Calculated properties

hexagonal NbSi₂ (space group P6₂22), K diffusing by the vacancy mechanism, substitutional on the Si site, paired with V_Si | r2SCAN meta-GGA | QTAIM charge of K in the ground-state configuration 0.51 e | magnetic moment of the potassium atom in the minimum-energy configuration 0 μB | defect-induced volume change upon relaxation, lowest-energy state 9.5 Å^3 | d_min(K-Nb) in the lowest-energy configuration 2.55 Å | d_min(K-Si) in the lowest-energy configuration 2.82 Å
cubic AlRu (space group Pm-3m), K substituting for Ru | r2SCAN meta-GGA | net Bader charge of potassium 0.46 e | magnetic moment on the K atom 0 μB | defect relaxation volume 14.9 Å^3 | minimum K-Al distance 2.82 Å | minimum K-Ru distance 2.97 Å